r²SCAN run on orthorhombic BaPd2Ga5 (Immm, orthorhombic) finished: 5d-projected local density of states at the Fermi level per eV per barium atom = 0.27, 4d-projected local density of states at the Fermi level per eV per palladium atom = 0.17, 4s-projected local density of states at the Fermi level per eV per gallium atom = 0.050, 4p-projected local density of states at the Fermi level per eV per gallium atom = 0.27
r²SCAN run on tetragonal LaRuSiN (P4/nmm, tetragonal) finished: 5d-projected local density of states at the Fermi level per eV per lanthanum atom = 0.19, 4f-projected local density of states at the Fermi level per eV per lanthanum atom = 0.028, 4d-projected local density of states at the Fermi level per eV per ruthenium atom = 0.52, 3p-projected local density of states at the Fermi level per eV per silicon atom = 0.075, 2p-projected local density of states at the Fermi level per eV per nitrogen atom = 0.033
r²SCAN run on trigonal Y3Pd2Zn (P-3m1, trigonal) finished: 4d-projected local density of states at the Fermi level per eV per yttrium atom = 0.70, 4d-projected local density of states at the Fermi level per eV per palladium atom = 0.21, 3d-projected local density of states at the Fermi level per eV per zinc atom = 0.010
r²SCAN run on hexagonal AuIn3Ga3Ge2 (P-62m, hexagonal) finished: 5d-projected local density of states at the Fermi level per eV per gold atom = 0.080, 5s-projected local density of states at the Fermi level per eV per indium atom = 0.13, 5p-projected local density of states at the Fermi level per eV per indium atom = 0.18, 4s-projected local density of states at the Fermi level per eV per gallium atom = 0.13, 4p-projected local density of states at the Fermi level per eV per gallium atom = 0.22, 4s-projected local density of states at the Fermi level per eV per germanium atom = 0.066
r2SCAN+rVV10 run on orthorhombic K2TlBi (Pbcm, orthorhombic) finished: 6s-projected local density of states at the Fermi level per eV per thallium atom = 0.043, 6p-projected local density of states at the Fermi level per eV per thallium atom = 0.22, 6s-projected local density of states at the Fermi level per eV per bismuth atom = 0.005, 6p-projected local density of states at the Fermi level per eV per bismuth atom = 0.92
r²SCAN run on hexagonal ScP (P63/mmc, hexagonal) finished: 3d-projected local density of states at the Fermi level per eV per scandium atom = 0.14, 3p-projected local density of states at the Fermi level per eV per phosphorus atom = 0.062
r²SCAN run on rhombohedral CaAu4Zn2Sn (R-3m, rhombohedral) finished: 3d-projected local density of states at the Fermi level per eV per calcium atom = 0.43, 5d-projected local density of states at the Fermi level per eV per gold atom = 0.076, 3d-projected local density of states at the Fermi level per eV per zinc atom = 0.009, 5s-projected local density of states at the Fermi level per eV per tin atom = 0.075, 5p-projected local density of states at the Fermi level per eV per tin atom = 0.90
r²SCAN run on Mg3Ni2Si3 (Cmcm) finished: 3d-projected local density of states at the Fermi level per eV per nickel atom = 0.37, 3p-projected local density of states at the Fermi level per eV per silicon atom = 0.44
r²SCAN run on monoclinic Ga (C2/m, monoclinic) finished: 4s-projected local density of states at the Fermi level per eV per gallium atom = 0.080, 4p-projected local density of states at the Fermi level per eV per gallium atom = 0.25
r²SCAN run on Sc3Te (Pnma) finished: 3d-projected local density of states at the Fermi level per eV per scandium atom = 0.45, 5s-projected local density of states at the Fermi level per eV per tellurium atom = 0.003, 5p-projected local density of states at the Fermi level per eV per tellurium atom = 0.016
r²SCAN run on rhombohedral SrCa2Cu2Ge2 (R-3m, rhombohedral) finished: 4d-projected local density of states at the Fermi level per eV per strontium atom = 0.29, 3d-projected local density of states at the Fermi level per eV per calcium atom = 0.45, 3d-projected local density of states at the Fermi level per eV per copper atom = 0.085, 4s-projected local density of states at the Fermi level per eV per germanium atom = 0.005, 4p-projected local density of states at the Fermi level per eV per germanium atom = 0.24
r²SCAN run on LaMn2P2 (I4/mmm) finished: 5d-projected local density of states at the Fermi level per eV per lanthanum atom = 0.68, 4f-projected local density of states at the Fermi level per eV per lanthanum atom = 0.055, 3d-projected local density of states at the Fermi level per eV per manganese atom = 0.59, 3p-projected local density of states at the Fermi level per eV per phosphorus atom = 0.043